First-principles data

At the r2SCAN-L level, Cu1 Lu2 O4 (space group #139) shows an enthalpy of formation of -2.83 eV atom⁻¹.